When an O atom (bonded to 2 Ga and 1 Zn at 1.85 to 2.00 Å) in amorphous oxide with a metal composition of In:Ga:Zn = 1:2:1 (defect-free, melt-quenched sample 2) is calculated with LAK on r2SCAN geometries (remark: such values missed their lab check; a learned potential made the glass), the electric quadrupole coupling constant C_Q of the O-17 nucleus is 5.87 MHz.
When the reaction O-[C4H12NSi]* + HfCl4 → O-HfCl3* + [C4H12NSi]Cl at a full inhibitor layer of bis(dimethylamino)dimethylsilane (bound by SiMe2(NMe2)2 + H* → SiC4H12N* + C2H7N; 2.1 per nm²) on amorphous SiO2 surface with an OH density of 4.1 nm⁻² (1.45 nm² periodic slab model) is calculated with optB88-vdW//r2SCAN+rVV10 (remark: not checked against measurements; one patch of a glass that a learned potential made; other bonds change too; the slab has a lower form), the ΔE, separated reactants → adsorbed products is -0.79 eV and the overall reaction energy, separated reactants to separated products is 0.10 eV.
We ran r2SCAN+rVV10 on methanethiol adsorbed on amorphous Al2O3 surface with an OH density of 7.2 nm⁻² (1.11 nm² periodic slab model) (remark: one patch of a glass that a learned potential made; the slab has a lower form) and found that its d_min(S_molecule–Al_surface) is 2.55 Å and its net Bader charge of the adsorbed molecule is 0.03 e.
When one manganese atom on an unsupported, defect-free monolayer of GaS is calculated with RPBE on r2SCAN+rVV10 geometries (remark: the same calculation in r2SCAN+rVV10 missed its lab check), the E_ads at the most favorable site, referenced to the isolated atom, positive for binding is 1.05 eV and the E_TS − E_free atom for penetration through the sheet is 0.52 eV.
When Ta at the Σ11 (113)[1-10] STGB of Cu (fcc) (number of solute atoms per unit GB area = 1.18 nm⁻²) is calculated with DFT-r2SCAN (remark: this method missed its lab check), the segregation energy at the most favorable segregation site, referenced to the lowest-energy bulk Cu site (negative means segregation is favorable) is -0.29 eV.
We ran r2SCAN+rVV10 on a B atom (in a molecule with no bond to the surface; bonded to 4 H and B; one of 2 alike) of intact adsorbed B2H6 on bare amorphous InGaZnO4 (coverage 0.86 per nm²) (remark: one small patch, and a learned potential made the glass; at best metastable, as a reacted form is lower) and found that its shortest B-H bond distance is 1.18 Å, its maximum B–H bond length is 1.37 Å, its B–B bond length is 1.73 Å and its height z (z = 0 at the top heavy atom of the adsorbate-free surface) is 1.4 Å.
We ran HSE06-D3(BJ)//r2SCAN+rVV10 on H2 adsorbed on amorphous TiO2 with 4.1 OH groups per square nanometer and the Mo(CO)5 adsorbate left when Mo(CO)6 reacts and CO leaves (1.46 nm² periodic slab model) (remark: not checked against measurements; one patch of a glass that a learned potential made) and found that its molecular adsorption energy, E(surface + molecule) − E(surface) − E(molecule) is -0.09 eV.
We ran PBEsol on rescaled r2SCAN geometries on an interstitial N atom (N_{i}) in AlNi in Pm-3m, #221 (most stable configuration, N chemical potential from NH3 (reactant) and H2 (product)) (remark: not checked against measurements) and found that its solution energy without ZPE correction is 2.52 eV and its solution energy including r2SCAN zero-point energy is 2.11 eV.
When gaseous WF5(NH2)⁻ (doublet, anion of: amidopentafluorotungsten) is calculated with ωB97X-D3(BJ), the maximum Hirshfeld net spin (α − β) at any one fluorine centre is 0.06 and the Hirshfeld spin density on the amido ligand is 0.04.
We ran DFT (LDA) on wurtzite GaN with Ca on 8.33% of the cation sites and Hf on 8.33% of the cation sites ((0001) film at 0% biaxial strain, one quasi-random Ga40Ca4Hf4N48 cell, single domain) (remark: the same calculation in r2SCAN+rVV10 missed its lab check) and found that its d33,eff of a clamped film along the film normal is 3.90 pm/V.
We ran DFT-HSE06 on a Si dangling bond with mixed back-bonding (two O, one Si) near SiO2-covered Si(001), model 2 (0.9 Å into the amorphous SiO2 from interface 1, total charge 0, reaction: Si-H + H′2 → Si-H′ + HH′) (remark: one path at one site in one model; this method missed its lab check) and found that its barrier for the forward reaction is 2.29 eV, its reverse barrier is 2.40 eV and its reaction energy (negative = exothermic) is -0.11 eV.
When a C atom (bonded to 2 H and 2 C; one of 2 alike) of intact adsorbed 3-hexyne on bare Mo(110) (coverage 0.89 per nm²) is calculated with r2SCAN ΔSCF on r2SCAN+rVV10 geometries (remark: its lab check passed, but had no case like this), the Fermi-referenced C 1s XPS binding energy calibrated to a single measured peak is 284.88 eV.
When Ti5Si3 in P63/mcm, #193 is calculated with RPBE on r2SCAN geometries, the ΔH_f is -0.75 eV/atom. Measurements on it find a formation enthalpy of -580 kJ/mol (298 K).
When a N–Ti defect pair (N_{O}–Ti_{Hf}) in monoclinic HfO2 in P21/c, #14 (minimum-energy configuration at every charge state) is calculated with DFT-HSE06 (remark: not checked against measurements), the lowest principal value of the force dipole tensor at defect charge q = +3, Fermi level at the top of the valence band (positive when it dilates the crystal) is -6.9 eV, the median eigenvalue of P_ij for q = +3 and E_F = E_v (positive = lattice expansion) is 2.9 eV and the largest principal value of the elastic dipole tensor in charge state +3 with the Fermi level at the VBM (positive for lattice expansion) is 8.4 eV.
We ran DFT-r2SCAN on BaCuP in P63/mmc (r2SCAN structure) and found that its ballistic-limit conductance per cross-sectional area, current crossing the (0001) plane is 0.0490 ×10¹⁵ S/m², its ballistic-limit conductance per cross-sectional area, current crossing the (10-10) plane is 0.0788 ×10¹⁵ S/m², its ballistic-limit conductance per cross-sectional area, current crossing the (11-20) plane is 0.0789 ×10¹⁵ S/m² and its ballistic-limit conductance per cross-sectional area, current crossing the (10-11) plane is 0.0762 ×10¹⁵ S/m².
When 4H-SiC(0001), with one H on each top Si atom, after adsorbing 4.1 HCl per nm² (in-plane supercell area: 0.98 nm2) is calculated with r2SCAN+rVV10 (remark: a rebuilt layer, which a real surface needn't reach; on the hexagonally stacked one of this polytype's two terraces), the average Bader charge on added Cl atoms coordinated to 1 Si is -0.78 e and the mean bonded Cl-Si interatomic distance, added Cl attached to 1 Si is 2.060 Å.